Calculated properties

Task: estimate the DFT-PBEsol result for rhombohedral W₂Ta₃C₅ in R-3m ((0001)-plane biaxial strain: +1.5%).
Answer: energy difference ΔE with respect to the unstrained lattice 9.201 meV atom⁻¹ and average in-plane normal stress (+ tensile, − compressive) 9.249 GPa